Simulation summary

At the DFT-PBEsol level, interstitial N at the Σ5 (310)[001] symmetric tilt grain boundary in L12 Al3Sc (solute coverage of one atom per 1.06 nm²) (remark: not checked against measurements) shows a segregation energy for the energetically preferred site, interstitial solute in bulk Al3Sc as reference (negative = stable segregation) of -1.01 eV.
At the DFT (r2SCAN) level, interstitial C at the metastable form of the coincidence interface of Al3Sc(111) with N-terminated wurtzite AlN(000-1) (1 solute per 1.16 nm², 4:13 surface unit cell match, twist angle 13.9°, AlN strain 3.2% and 3.2%) (remark: not checked against measurements; an idealized interface, with no sites tried inside the AlN; the clean interface may be only metastable) shows a segregation energy for the energetically preferred site, interstitial solute in bulk Al3Sc as reference (negative = stable segregation) of -1.68 eV.
According to RPBE, fluorine incorporated interstitially at the coincidence phase boundary between (111)-oriented Al3Sc and Ti-terminated, (111)-oriented TiN (1 solute per 0.87 nm², 1:4 surface unit cell match, twist angle 0°, TiN strain -3.4% and -3.4%) (remark: not checked against measurements; an idealized interface, with no sites tried inside the TiN) has a segregation energy for the energetically preferred site, interstitial solute in bulk Al3Sc as reference (negative = stable segregation) of -0.44 eV.
At the r2SCAN+rVV10 level, interstitial C at the coincidence interface of Al3Sc(111) with two sheets of graphene (one solute atom per 0.87 nm², matched at 3:16 surface cells, rotated by 30°, graphene strained by 1.8% and 1.8%) (remark: not checked against measurements; an idealized interface, with no sites tried inside the graphene) shows a segregation energy for the energetically preferred site, interstitial solute in bulk Al3Sc as reference (negative = stable segregation) of -0.64 eV.
According to DFT-PBEsol, interstitial O at the coincidence interface of Al3Sc(111) with Si-terminated 3C-SiC(111) (1 solute per 1.16 nm², 4:13 surface unit cell match, twist angle 13.9°, SiC strain 4.1% and 4.1%) (remark: not checked against measurements; an idealized interface, with no sites tried inside the SiC) has a segregation energy for the energetically preferred site, interstitial solute in bulk Al3Sc as reference (negative = stable segregation) of -1.32 eV.